crystal, space group, theory, per-atom electron population of the occupied Gd(5d) states, normalized first moment of the occupied Gd 5d projected density of states about EF [eV], per-atom electron population of the occupied Gd(4f) states, normalized first moment of the occupied Gd 4f projected density of states about EF [eV], per-atom electron population of the occupied Y(4d) states, normalized first moment of the occupied Y 4d projected density of states about EF [eV]
PdRh2Mg3YGd2, #38, r²SCAN, 2.3, -2.21, 7.1, -5.34, 2.1, -2.15